Computed values

Formula; Symmetry; Case; Theory; Remark; Substitution energy E_sub [eV]
ZrIrPt2; #123; Na at the Zr position, 1-in-8 replacement; HSE06; -; 4.4
In7GaAs8; #119; Te at the As position (next to 4 In), 1-in-16 replacement; PET-MAD-S 1.6 (machine-learned potential); -; -0.2
Tl2ZrBr6; C2/m; Zn substituting for Tl, 1 in 8; HSE06; doubtful: it includes the strain energy of another functional's geometry; 1.8
La2Pd2Pb; #127; Ni at the Pd position, 1-in-12 replacement; PBEsol; -; 1.0
Y2TeSe; #99; I at the Te position, 1-in-8 replacement; r2SCAN; -; 1.2
Sc2Pd2Sn; #127; Pb at the Sn position, 1-in-6 replacement; optB88-vdW; doubtful: it includes the strain energy of another functional's geometry; 0.5
BeHg3S4; #121; Bi at the Hg position (site 1 of 2), 1-in-24 replacement; r2SCAN; doubtful; 1.0
Hf2CoNi; #123; Ti at the Hf position, 1-in-16 replacement; r2SCAN; -; 0.1
Y2Sb; #139; Si at the Sb position, 1-in-10 replacement; HSE06; -; 1.0
SrB2PtO6; #148; Zn at the B position, 1-in-8 replacement; MACE-MPA-0 (machine-learned potential); -; 4.1
AgAlSTe; I212121; I substituting for Te, 1 in 8; r2SCAN-L; doubtful: it includes the strain energy of another functional's geometry; 1.2
WFePd6; P4/mmm; Cu substituting for Fe, 1 in 4; r2SCAN+rVV10; -; -0.6
MgZrRh; #62; Pd at the Rh position, 1-in-8 replacement; HSE06; -; 0.2
Ca3Ag3Ga; #2; Al at the Ga position, 1-in-4 replacement; PBEsol; -; 0.3
TaS2; #166; Al at the Ta position, 1-in-8 replacement; r2SCAN+D3(BJ); -; 0.6
orthorhombic Sb2S3; -; As at the S position (3-fold site), 1-in-24 replacement; rev-vdW-DF2; doubtful: it includes the strain energy of another functional's geometry; 1.6
TiRhCu4; F-43m; Sc substituting for Ti, 1 in 4; r2SCAN; -; -0.5
Ba2MgAu4Ge3; #21; As at the Ge position (5-fold site), 1-in-9 replacement; HSE06; doubtful: it includes the strain energy of another functional's geometry; -0.5
Ca2CuO3; Immm; Ga substituting for Cu, 1 in 5; vdW-DF3-opt1; doubtful: it includes the strain energy of another functional's geometry; -0.9
pinchite (Hg5O4Cl2); -; S at the O position, 1-in-16 replacement; LDA; doubtful: it includes the strain energy of another functional's geometry; 0.7
scheelite-type ScVO4; I41/a; La substituting for V, 1 in 8; HSE06; doubtful: it includes the strain energy of another functional's geometry; 4.3
CaY2Al9; #166; W at the Ca position, 1-in-4 replacement; BEEF-vdW; doubtful; 2.6
CaNb2Ir2; #139; Sc at the Nb position, 1-in-10 replacement; r2SCAN+SOC; doubtful: it includes the strain energy of another functional's geometry; -0.9
Ba5Pt2In; #69; Ge at the In position, 1-in-4 replacement; PBEsol; -; -0.3